Simulation summary

The complex of off-centre C_Ni with one H interstitial in orthorhombic NiSi (nickel monosilicide) (Pnma) (MnP type structure, 96-site supercell, 2.28 Å apart, sharing no host neighbours, C beside 4 Si and 1 Ni, H beside 2 Ni and 1 Si) was studied in r2SCAN meta-GGA, where its shortest H-Ni interatomic distance equals 1.60 Å.